Calculated properties

## La1 Rh1 Sb1 (space group Pnma)
r2SCAN+rVV10 results
net magnetization: 0.00 Bohr magnetons per atom

## S2 Se2 Ta1 W1 (space group P-6m2)
r2SCAN results
mean atomic volume: 21.1 Å³/atom

## Ge2 P2 Sr1 (space group P4_2mc)
r2SCAN results
enthalpy of formation: -0.57 eV per atom

## C1 Rh5 Ru1 Sc2 (space group I4mm)
r2SCAN+rVV10 results
crystallographic density D_x: 9.61 g/cm3
E_hull (compound itself excluded from the hull): 25 meV per atom
E_coh per atom: 6.36 eV per atom
D(E_F): 0.53 per eV per atom

## RhPd2H2 (space group I4/mmm)
r2SCAN results
net magnetization: 0.23 Bohr magnetons per atom

## CaTa2O6 (space group P-31m)
r2SCAN results
net magnetization: 0.00 Bohr magnetons per atom

## Ba1 Ga1 O1 Sb1 (space group R3m)
HSE06 results
calculated smallest valence-to-conduction band separation at the same k-point: 1.36 eV
calculated band gap with SOC: 1.08 eV

## B6 S12 Sn1 Sr2 (space group R-3)
at 0 K, the Pockels tensor results
max. clamped EO coefficient r_ij: 0.00 pm/V
highest ratio of constant-strain n³r to relative permittivity along the field: 0.00 pm/V
n³r^S in the optimum orientation: 0.0 pm/V